First-principles data

Task: estimate the optPBE-vdW result for TiNb2As(110) surface [I-4] (14.4 Å film).
Answer: work function 3.7 eV

Task: estimate the DFT (PBEsol) result for RuWO5(110) surface [Amm2] (4.0 Å film).
Answer: E_surf 1.1 J m-2

Q: What does DFT (r2SCAN) give for Cl at the Br position in CsBeBr3 [R3m] (1 in 27)?
A: The a is 7.536 angstrom, the cell parameter along the c axis is 10.74 angstrom, the average distance from the dopant site to its nearest neighbor is 1.912 angstrom and the relative variation of the volume per atom is -0.623 %.

Task: estimate the DFT-LDA result for N substituting for C (site 1 of 2) in W4C3Si [P63/mmc] (16.7% N).
Answer: DOS within ~0.4 eV of E_F 0.580 states/eV per atom